DFT results

RuMo2Nb3, thin film exposing the (010) face, t_film ≈ 14 Å, surface ∥ parent {110}_cubic, outermost Ru → Pt by DFT-r2SCAN => workfunction 4.4 eV
ordered Ge0.875Si0.125 in Pm, No. 6, substitutional aluminum impurity at the germanium site (site 7 of 7), substituted fraction x = 1/28 by r²SCAN+rVV10 => energy of substitution 0.3 eV
Rh2ZnB in Cmcm, (110) surface, 5.6 Å film by DFT-r2SCAN => E_surf 2.2 J/m^2
ReLa2O5 in I4/m, No. 87, (100) surface plane, 8.9 Å thick film by DFT-r2SCAN => EA 1.8 eV
silicon diselenide (SiSe2) in P2_1/c, No. 14, substitutional rhenium impurity at the silicon site (site 2 of 2), substituted fraction x = 1/8 by rVV10 => calculated gap between the highest occupied and lowest unoccupied levels 0.238 eV
Cu4LaP3 in P4/mmm, No. 123, substitutional oxygen impurity at the phosphorus site (4-fold site), substituted fraction x = 1/12 by DFT-HSE06 (remark: doubtful: it relaxed to a cell whose proportions differ from the given one's by over 8%) => mean density of states in a window of roughly ±0.4 eV centred on E_F 0.179 states/eV per atom
GaIn2Mg6 in P-62m, No. 189, (10-10) surface plane, 6.9 Å thick film by r²SCAN+SOC (remark: doubtful: the k-mesh, or the interpolation on it, may be too coarse) => mean density of states in a window of roughly ±0.2 eV centred on E_F 0.207 states/eV per atom
RhLaMgGe2 in I-4m2, No. 119, substitutional barium impurity at the lanthanum site, substituted fraction x = 1/5 by DFT-r2SCAN => a-axis length 4.246 Å, length of lattice vector c 11.21 Å, average distance from the dopant site to its 16 nearest neighbors 3.417 Å, relative change in volume per atom 1.976 %
TiScO in P4/nmm, No. 129, neutral scandium vacancy, 24 atoms per supercell by DFT-HSE06 => mean density of states in a window of roughly ±0.4 eV centred on E_F 0.424 states/eV per atom
Fe2SrBa3O9 in P-3m1, No. 164, neutral oxygen vacancy (6-fold site), 45 atoms per supercell by DFT-r2SCAN (remark: not the ground state) => total spin magnetic moment of the cell 20 Bohr magnetons, max. atomic spin moment m_s 2.973 Bohr magnetons
In6N5As in Cm, neutral N vacancy (site 2 of 3), 36-atom cell by DFT-r2SCAN => mean outward relaxation of the nearest neighbours around the defect -0.023 Å, maximum host-atom displacement Δr_max 0.225 Å
1T-niobium ditelluride in P-3m1, No. 164, substitutional bismuth impurity at the tellurium site, with 25% bismuth by rVV10 => mean density of states in a window of roughly ±0.4 eV centred on E_F 0.712 states/eV per atom